At the HSE06 ΔSCF on r2SCAN geometries level, an O atom (of a hydroxyl; neighbours In at 2.22 Å (which has 5 O), Ga at 2.22 Å (6 O), In at 2.43 Å (6 O); H at 0.971 Å; 0.97 Å from the defect) at interstitial H (charge +1; as a hydroxyl; nearest metals In at 2.6 Å, Ga at 2.6 Å, In at 2.7 Å, In at 2.8 Å and In at 3.5 Å) in a-InGaO (In:Ga = 2:1) (remark: a learned potential made the glass; without the cell's charged background, about 0.2 eV higher per unit of positive charge) shows an O 1s core-level binding energy shift relative to the O average in the defect-free film of 1.63 eV.
According to rev-vdW-DF2 on r2SCAN+rVV10 geometries, one Si atom on free-standing graphene with a four-atom hole (one C and its three neighbours) (remark: r2SCAN+rVV10 missed the one such barrier measured; bonds of the sheet break open; partly strain, at r2SCAN+rVV10's lattice constant) has a relative energy ΔE at the permeation TS (vs. free atom) of -3.01 eV and a ΔETS (permeation, pristine-sheet adatom reference) of -2.32 eV.
According to r2SCAN+rVV10, the reaction O-Ta(NMe2)4* + H2O → O-Ta(NMe2)3(OH)* + HNMe2 (co-reactant's ligand exchange; following O-H* + Ta(NMe2)5 → O-Ta(NMe2)4* + HNMe2; the grafted Ta is bonded to one O and one OH of the surface) on hydroxylated monoclinic HfO2(-111), with 2.3 terminal OH and 2.3 bridging OH per nm² (1.31 nm² cell) (remark: not checked against measurements) has an adsorption energy before reaction (negative if bound) of -1.09 eV, a reaction energy ΔE, separated reactants → separated products of -1.21 eV, a reaction energy at the most stable site found, from separated reactants to separated products of -1.54 eV and a reaction energy to the adsorbed product state, referenced to the separated reactants, before desorption of -0.43 eV.
According to GGA-PBEsol, the band of the symmetric Mo-Cl stretch of Cl bonded to Mo (one mode per cell) at the reacting site after the step O-MoCl4* + N2H4 → O-MoCl3(NHNH2)* + HCl (earlier: MoCl5 binds at O-H and loses Cl as HCl) on α-cristobalite SiO2(101) slab bearing 4.9 single silanols (≡Si-OH) per square nanometer of surface (simulation cell of 1.6 nm²) (remark: such values missed their lab check in r2SCAN+rVV10; the product may have lower forms; less sure, as it couples to atoms that were held) has a harmonic vibrational wavenumber ν̃ of 386 cm⁻¹.
At the rev-vdW-DF2 level, an ordered monolayer of the carboxylic acid C9H18O2 (R-COOH → RCOO* + ½ H2, R = octyl) on bare WC(0001), ending in W (4.55 × 10¹⁴ molecules/cm², 1 per cell) (remark: not checked against measurements) shows a work function of the bare surface of 5.12 eV.
According to HSE06, a Fe_i center in α-aluminum(III) oxide (space group R-3c, No. 167) (lowest formation energy configuration for each q) (remark: the supercell may bias an open shell's anisotropy; not checked against measurements) has a slope of defect formation energy vs. (001) biaxial tensile strain, charge state +3, Fermi level at VBM of 85 meV/% and a formation energy strain slope, uniaxial tension ∥ [100], q = +3, EF − E_VBM = 0 of 30 meV/%.
According to RPBE, diffusion of the pair of substitutional Sb and a vacancy on Si sites along the (211) twin boundary in C11b MoSi2 (remark: not checked against measurements) has a migration activation energy Ea,m parallel to [1-20] of 2.00 eV, a migration activation energy Ea,m parallel to [21-5] of 2.00 eV and a lowest-direction migration energy relative to bulk of 1.11 eV.
At the PBEsol ΔSCF on r2SCAN+rVV10 geometries level, a C atom (bonded to H and 2 C, and to 2 Mo of the surface) of intact adsorbed NiCp2 on clean Mo(110) (surface coverage 0.89 nm⁻²) (remark: its lab check passed, but had no case like this; partly dissociated, with a bond stretched by over 18%; at best metastable, as a reacted form is lower) shows a BE(C 1s) relative to the Fermi edge with single-line experimental calibration of 284.26 eV.
According to r2SCAN+rVV10//rev-vdW-DF2, the reaction SiN(C(CH3)(NCH3))(CH3)* → Me-amd* + Si* on Ni/Si-terminated NiSi(010) (axes b < a < c) (Me-amd: N,N'-dimethylacetamidinate) (remark: not checked against measurements) has a reaction energy relative to isolated adsorbed species, without coadsorbate interactions of -0.53 eV.
At the optB86b-vdW on r2SCAN geometries level, tin diffusion by exchange with a vacancy in titanium(III) nitride (space group Fm-3m, No. 225) (occupying the N lattice site, associated with a missing N atom) (remark: not checked against measurements) shows an impurity–vacancy binding energy (positive if attractive) of 0.25 eV.
According to HSE06, the S_O–Be_Ga complex in β-gallium sesquioxide (space group C2/m, No. 12) (charge 0, spin 1/2, on the Ga site with 4 O at a mean 1.84 Å and the O site with 3 Ga at a mean 1.91 Å, about Cs symmetry, nucleus: Be with 3 O at 1.61 to 1.62 Å and 1 S at 2.17 Å, part of the defect, 2.17 Å from the atom with the most spin) (remark: this charge is never the stable one) has a ⁹Be hyperfine tensor principal value of least absolute size of 0.44 MHz, a ⁹Be hyperfine tensor principal value intermediate in absolute size of 2.31 MHz and a principal hyperfine value of Be-9, largest in magnitude of 2.38 MHz.
At the r²SCAN level, a Ce_Al center in ordered Sc0.125Al0.875N (space group Cm, No. 8) (atomically ordered alloy, substitution at the 2a Wyckoff site, 4 neighbouring N atoms, average site–N distance 1.91 Å) shows a nearest-neighbour Ce–N distance, charge state +1 of 2.15 Å, a Ce off-site displacement, q = +1 of 0.04 Å, a nearest-neighbour Ce–N distance, charge state 0 of 2.22 Å, a Ce off-site displacement, q = 0 of 0.01 Å, a nearest-neighbour Ce–N distance, charge state -1 of 2.28 Å and a Ce off-site displacement, q = -1 of 0.08 Å.
According to r²SCAN, the (0001) surface of BeO (space group P63mc) (wurtzite structure, 21.9 Å slab, relaxed in the 1×1 cell, cut between atomic planes 1.65 Å apart, with Be outermost on one side and O on the other, on the side cut with Be outermost, for the O atom 0.47 Å below the outermost atom) (remark: may depend on the slab's thickness) has an outward displacement from the ideal bulk position of 0.07 Å, an in-plane shift Δr∥ from the bulk lattice site of 0.00 Å, a Bader charge of -1.97 e, a shortest O-Be interatomic distance of 1.626 Å and a site-resolved magnetic moment of 0.00 μB.
According to HSE06 on r2SCAN geometries, an O atom (of a hydroxyl; neighbours Zn at 1.91 Å (which has 4 O), Zn at 2.01 Å (4 O), Zn at 2.09 Å (5 O); H at 0.993 Å; 0.99 Å from the defect) at interstitial H (charge +1; as a hydroxyl; nearest metals Ga at 2.3 Å, Zn at 2.4 Å, Zn at 2.4 Å, Ga at 2.7 Å and Zn at 2.7 Å) in amorphous oxide with a metal composition of In:Ga:Zn = 1:3:2 (remark: such values missed their lab check; a learned potential made the glass; the sign means little, as η is near 1) has a ¹⁷O quadrupole coupling C_Q (eQV_zz/h) of 4.01 MHz and a η (EFG) of 1.
According to r2SCAN+rVV10, the etch step *Al + *OH + HBr(g) → *Al-Br + H2O(g) (HBr turning OH into H2O) on AlN(0001) with 75% of the top-layer Al atoms terminated by OH and 25% by H2O (in-plane cell area of 1.00 nm²) (remark: not checked against measurements; a higher saddle may lie on the way; includes a rearrangement after desorption; other bonds change too; the polar slab has an unscreened field; the saddle covers only a later part of the step; the saddle may be that of another motion; the surface is metastable, as it has a lower form) has an effective activation energy Ea,eff (largest rise from any state to any subsequent state, desorption included) of 0.60 eV.
According to LC-ωPBE-D3(BJ)/SMD//B3LYP-D4, the aqueous cleavage of the B-O bond of BF2-OSi(OH)3 (a cluster model of borosilicate glass) by F⁻ with NH4⁺ (3 additional explicit water molecules, 1 M preassociated etchant, associative pathway) (remark: this method missed its lab check) has a Gibbs free energy barrier at 25 °C (largest rise from the reactants or any preceding minimum, including off-path minima) of 107.0 kJ mol⁻¹ and a log10 of the Eyring rate constant per bond (s⁻¹) at 25 °C and 1 M preassociated etchant of -6.0.
According to PBEsol ΔSCF on r2SCAN+rVV10 geometries, an N atom (bonded to N, and to 2 Cu of the surface) of intact adsorbed N2O on clean Cu(100) (surface coverage 0.99 nm⁻²) (remark: not checked against measurements; at best metastable, as a reacted form is lower) has a N 1s XPS BE shift (ref. N bonded to N in N2O gas, adsorbate-free surface WF added) of -6.26 eV.
According to GGA-PBEsol, antipolar orthorhombic Pbca Hf0.5Zr0.5O2 with a europium cation fraction of 6.25% and a compensating oxygen-vacancy concentration of 1.56% of O sites (zero pressure, one Hf15Zr15Eu2O63 SQS) (remark: not checked against measurements) has a minimum pseudocubic lattice parameter of 5.028 Å, an intermediate axis length of the pseudocubic unit cell of 5.092 Å and a longest pseudocubic lattice parameter of 5.251 Å.
At the r2SCAN+rVV10//rev-vdW-DF2 level, CC(O)CC(CF3)O* → CCCC(CF3)O* + O* on θ-CuAl2(101) (Al/Cu-terminated) (remark: not checked against measurements; the surface itself rearranges) shows a reaction energy relative to isolated adsorbed species, without coadsorbate interactions of -0.94 eV.
At the GGA-PBEsol level, grain boundary diffusion of C along the Σ7 (321)[-111] symmetric tilt boundary in fcc Ir (remark: the same calculation in r2SCAN missed its lab check) shows an energy of substitutional C above the most favourable C configuration there of 0.90 eV and an excess energy of C on an interstitial site over the most favorable C configuration there of 0.00 eV.
At the RPBE ΔSCF on r2SCAN+rVV10 geometries level, an F atom (bonded to B) of intact adsorbed BF3 on bare cubic TaN(100), distorted (coverage 0.65 per nm²) (remark: not checked against measurements; the thin slab distorts; the surface is metastable, as it has a lower form; the slab is probably too thin, so it may be 0.4 eV off) shows a F 1s binding energy shift relative to F bonded to B in gas-phase BF3 (work function of the adsorbate-free surface added) of -4.34 eV.
At the HSE06 ΔSCF on r2SCAN geometries level, the H_i–Se_S complex in 2H-moly disulfide (space group P6_3/mmc, No. 194) (2H polytype, at the measured lattice, charge +1, atom: Mo with 5 S at 2.37 to 2.40 Å and 1 Se at 2.53 Å, 2.5 Å from the defect) (remark: such values missed their lab check, which had only other elements) shows a ΔEB(Mo 3d) relative to the perfect crystal of 0.37 eV.
According to r²SCAN, B on Ga's site next to interstitial N in wurtzite GaN (space group P63mc) (charge 0, Cs symmetry, local vibrational mode: the 2nd highest of 10, shared by the defect's N and B) has an ω_harm of 957 cm⁻¹, a harmonic LVM frequency (defect nitrogen as ¹⁵N instead of ¹⁴N) of 952 cm⁻¹, a harmonic vibrational frequency with the defect's ¹¹B replaced by ¹⁰B of 984 cm⁻¹ and a harmonic frequency with ¹⁵N substituted for ¹⁴N at an N site 1.36 Å from the defect N atom of 952 cm⁻¹.
At the HSE06 on r2SCAN geometries level, a Zn atom (bonded to 4 O; 2.43 Å from the defect) at interstitial H (charge +1; as a hydroxyl; nearest metals Zn at 2.3 Å, Zn at 2.4 Å, In at 2.5 Å, In at 2.7 Å and Zn at 2.9 Å) in a-InZnO (In:Zn = 1:5) (remark: such values missed their lab check; a learned potential made the glass) shows an electric quadrupole interaction constant C_Q(⁶⁷Zn) of -18.0 MHz.
At the PBE0-D3(BJ)/SMD//B3LYP-D4 level, the aqueous cleavage of the Ge-O bond of Ge(GeH3)(OH)2-OGeH3 (a cluster model of germanium's native oxide) by F⁻ (3 additional explicit H₂O, etchant at 1 mol L⁻¹, associative reaction path) (remark: this method missed its lab check) shows a Gibbs energy of activation at 25 °C taken as the largest increase from the reactants or any preceding minimum of 73.8 kJ mol⁻¹ and a log10 of the pseudo-first-order Eyring rate constant per bond in s⁻¹ at 25 °C and 1 mol/L etchant of -0.1.
At the ωB97X-D3(BJ) level, the product complex of the gas-phase ligand exchange RhCl3 + GeH4 → RhHCl2 + GeH3Cl (singlet) (remark: a ground state's spin is unsure) shows an entropy relative to the separated reactants at 298 K and 1 bar of -145.9 J/(mol K).
At the r2SCAN+rVV10 level, the etch step (*As)2(*AsCl)GaCl → the surface without it + GaCl(g) (GaCl leaving; once the site has reacted with 1 Cl2) on bare GaAs(110) (1.35 nm² cell) shows a change in supercell dipole along the outward surface normal, from the pre-reaction surface to the post-reaction surface free of gaseous products of 0.22 e Å.
According to r²SCAN, Ca on Ni's site in Ni2Si (space group Pnma) (the lowest of the inequivalent sites) has a q_Bader(Ca) of 1.16 e, a μ(Ca) of 0 μB, a V_rel of 16.4 Å3, a shortest Ca-Si interatomic distance of 2.63 Å and a shortest Ca-Ni interatomic distance of 2.64 Å.
According to HSE06 on r2SCAN geometries, an O atom (bonded to 2 Ga and 1 Zn; 3.76 Å from the defect) at interstitial H (charge -1; as a hydroxyl; nearest metals Ga at 2.4 Å, Zn at 2.6 Å, In at 3.0 Å, Ga at 3.1 Å and Ga at 3.5 Å) in amorphous oxide with a metal composition of In:Ga:Zn = 1:2:1 (remark: such values missed their lab check; a learned potential made the glass; it may ionize in a larger cell; metals trap two of the electrons, and in HSE06 such forms are almost never as stable as charge +1) has a ¹⁷O quadrupole coupling C_Q (eQV_zz/h) of 5.63 MHz.
According to RPBE//r2SCAN+rVV10, the etch step (*N)Si(OH)3 + H2O(g) → *NH + Si(OH)4(g) (H2O breaking the last Si-N back bond; once the site has reacted with 2 H2O) on β-Si3N4(0001) with 6.0 OH and 6.0 NH per nm² (1.50 nm² cell) (remark: not checked against measurements; the reference surface relaxed to a lower form; the surface is metastable, as it has a lower form) has a reactant adsorption energy (negative if bound) of -0.18 eV, an overall reaction energy (isolated reactants to isolated products) of -0.74 eV, an E(adsorbed products) − E(separated reactants) of -0.81 eV and an energy required to desorb the volatile reaction product of 0.07 eV.
At the harmonic transition-state theory on r2SCAN+rVV10//rev-vdW-DF2 level, the reaction Al(EtCp)Cl2* → Al(EtCp)Cl* + Cl* on Al-terminated NiAl(100) (remark: the same calculation in rev-vdW-DF2 missed its lab check on barriers; an adsorbate's ring lies on the surface, and has nearly left its metal) shows a log10(kf/s⁻¹) at 200 °C of 6.6, a log10(kf/s⁻¹) at 300 °C of 7.6, a log10(kf/s⁻¹) at 400 °C of 8.2 and a log10 of the reverse reaction rate per site in s⁻¹ at unit coverages and 300 °C of 8.4.
At the LAK with a full core hole on r2SCAN geometries level, an O atom (neighbours Zn at 1.96 Å (which has 4 O), Zn at 2.03 Å (4 O), Zn at 2.05 Å (4 O), Zn at 2.24 Å (5 O)) in amorphous In-Zn oxide (In:Zn = 1:2) (defect-free, quenched sample 2, 1 eV broadening, energy scale calibrated to ZnO's measured peak) (remark: such values missed their lab check; a learned potential made the glass) shows an oxygen K-edge photoabsorption onset (defined by σ reaching 0.25 Mb) of 531.46 eV, a spectral centroid Ec of the oxygen K-edge absorption in the range 528 to 548 eV of 538.16 eV, a photon energy of the 1st of 3 absorption maxima at the oxygen K edge of 533.2 eV, a hν at the 2nd of 3 O K-edge absorption maxima of 538.3 eV and an energy of the 3rd of 3 absorption maxima at the oxygen K edge of 543.8 eV.